Computed values

crystal, symmetry, system, functional, result
tetragonal MgRb2I4, I4/mmm, -, PET-MAD-S 1.6 (machine-learned potential), C44 4.98 GPa; ν_H 0.279; longitudinal acoustic velocity (polycrystalline average) 2.420 km s⁻¹; aggregate shear-wave velocity V_S 1.340 km s⁻¹; Debye temperature from elastic constants 125.9 K
trigonal Al2V3HfC2, P3m1, -, PET-OMat-S (machine-learned potential), C44 120.1 GPa; ν_H 0.210; longitudinal acoustic velocity (polycrystalline average) 6.649 km s⁻¹; aggregate shear-wave velocity V_S 4.027 km s⁻¹; Debye temperature from elastic constants 560.5 K
tetragonal Ag2RhNb, P4/mmm, on the lattice of NbRhCo2, GGA-PBEsol, C44 254.1 GPa
tetragonal Pt3Ti3Ge2C, I-4m2, -, PET-OMAD-S (machine-learned potential), C44 33.19 GPa; ν_H 0.421; longitudinal acoustic velocity (polycrystalline average) 4.531 km s⁻¹; aggregate shear-wave velocity V_S 1.674 km s⁻¹; Debye temperature from elastic constants 223.7 K
rhombohedral RhAgTe2, R-3m, -, MACE-MPA-0 (machine-learned potential), C44 7.26 GPa; ν_H 0.383
trigonal In3BP3Sb, P3m1, -, PET-OMAD-S (machine-learned potential), C44 24.03 GPa; ν_H 0.379; Vickers hardness H_V from an empirical formula 2.443 GPa; longitudinal acoustic velocity (polycrystalline average) 4.069 km s⁻¹; aggregate shear-wave velocity V_S 1.797 km s⁻¹; Debye temperature from elastic constants 210.5 K
rhombohedral AuV2C, R3m, -, PET-OMAD-S (machine-learned potential), C44 71.16 GPa; ν_H 0.331; longitudinal acoustic velocity (polycrystalline average) 5.281 km s⁻¹; aggregate shear-wave velocity V_S 2.654 km s⁻¹; Debye temperature from elastic constants 386.1 K
BeGeSb2, I-42d, -, PET-OMAD-S (machine-learned potential), C44 41.42 GPa; ν_H 0.249; longitudinal acoustic velocity (polycrystalline average) 4.240 km s⁻¹; aggregate shear-wave velocity V_S 2.452 km s⁻¹; Debye temperature from elastic constants 277.4 K